{"formula": "monoclinic Ga2O3", "case": "Nb_Ga, octahedral Ga site, charge +2, no free-carrier scattering, 1e20 defects/cm³, averaged over directions", "xc": "PBEsol (partly with r²SCAN force constants) + T-matrix and Boltzmann transport", "remark": "the same calculation in r2SCAN missed its lab check on dopants that give free carriers; the defect's scattering is probably a little low", "phonon thermal conductivity at 300 K with defect-induced force-constant changes but no mass difference [W m⁻¹ K⁻¹]": 14.0}
{"formula": "4H-CSi", "case": "Fe_i, 4H polytype, neutral, 2 unpaired electrons, averaged over directions", "xc": "r²SCAN + T-matrix and Boltzmann transport", "remark": "this method missed its lab check; leaves out scattering by the defect's spin or reorientation; rough, as it's largely extrapolated to long waves; rough, as an atom is too loosely held to be harmonic", "lattice thermal conductivity κL (300 K, 1e21 defects/cm³) [W m⁻¹ K⁻¹]": 52.5}
{"formula": "diamond-cubic Ge", "sg": "Fd-3m, No. 227", "case": "Ca_Ge, charge -2, Ca relaxed off the site, like an interstitial beside a vacancy, no free-carrier scattering", "xc": "r²SCAN + T-matrix and Boltzmann transport", "remark": "this method missed its lab check on dopants that give free carriers", "κL at 300 K with 1 × 10¹⁷ defects/cm³ [W m⁻¹ K⁻¹]": 60.2, "lattice thermal conductivity κL (300 K, 1e18 defects/cm³) [W m⁻¹ K⁻¹]": 58.4, "lattice thermal conductivity (LTC) with 1 × 10^19 defects/cm^3 at T = 300 K [W m⁻¹ K⁻¹]": 47.8, "phononic thermal conductivity at 300 K with 1 × 10²⁰ defects per cubic centimeter [W m⁻¹ K⁻¹]": 24.4}
{"formula": "bixbyite In2O3", "sg": "Ia-3, No. 206", "case": "Si_In, S6-symmetric In site, charge +1, no free-carrier scattering, 1e20 defects/cm³", "xc": "HSE06 (partly with r²SCAN force constants) + T-matrix and Boltzmann transport", "remark": "the same calculation in r2SCAN missed its lab check on dopants that give free carriers; the defect's scattering is probably a little low", "κL (300 K, boundary MFP 20 nm) [W m⁻¹ K⁻¹]": 3.53, "κL (300 K, boundary MFP 100 nm) [W m⁻¹ K⁻¹]": 5.76, "κL (300 K, boundary MFP 1000 nm) [W m⁻¹ K⁻¹]": 9.53}
{"formula": "2H-AlN", "case": "K_Al, charge -2, no free-carrier scattering, 1e20 defects/cm³, averaged over directions", "xc": "HSE06 (partly with r²SCAN force constants) + T-matrix and Boltzmann transport", "remark": "the same calculation in r2SCAN missed its lab check on dopants that give free carriers; the defect's scattering is probably a little low", "phonon thermal conductivity at 300 K with defect-induced force-constant changes but no mass difference [W m⁻¹ K⁻¹]": 130}
{"formula": "β-N4Si3", "sg": "P63/m, No. 176", "case": "Sn_Si, neutral, 1e20 defects/cm³, averaged over directions", "xc": "HSE06 (partly with r²SCAN force constants) + T-matrix and Boltzmann transport", "remark": "the same calculation in r2SCAN missed its lab check; may not be converged in the phonon mesh; this method makes the pure crystal's conductivity far too high", "κL (300 K, boundary MFP 20 nm) [W m⁻¹ K⁻¹]": 17.3, "κL (300 K, boundary MFP 100 nm) [W m⁻¹ K⁻¹]": 30.2, "κL (300 K, boundary MFP 1000 nm) [W m⁻¹ K⁻¹]": 45.0}
{"formula": "wurtzite GaN", "sg": "P63mc", "case": "Bi on Ga's site, neutral, 1e20 defects/cm³", "xc": "PBEsol (partly with r²SCAN force constants) + T-matrix and Boltzmann transport", "remark": "the same calculation in r2SCAN missed its lab check", "phonon thermal conductivity normal to the c-axis at 300 K [W m⁻¹ K⁻¹]": 77.8, "phonon thermal conductivity parallel to the c-axis at T = 300 K [W m⁻¹ K⁻¹]": 75.9}
{"formula": "GaInO4Zn", "sg": "R3m, No. 160", "case": "Si_In, ordered model, charge +1, no free-carrier scattering, averaged over directions", "xc": "r²SCAN + T-matrix and Boltzmann transport", "remark": "this method missed its lab check on dopants that give free carriers; the defect's scattering is probably a little low; the real, disordered material conducts heat much less well", "κL at 300 K with 1 × 10¹⁷ defects/cm³ [W m⁻¹ K⁻¹]": 24.8, "lattice thermal conductivity κL (300 K, 1e18 defects/cm³) [W m⁻¹ K⁻¹]": 24.7, "lattice thermal conductivity (LTC) with 1 × 10^19 defects/cm^3 at T = 300 K [W m⁻¹ K⁻¹]": 24.4, "phononic thermal conductivity at 300 K with 1 × 10²⁰ defects per cubic centimeter [W m⁻¹ K⁻¹]": 21.8, "lattice thermal conductivity κL (300 K, 1e21 defects/cm³) [W m⁻¹ K⁻¹]": 13.9}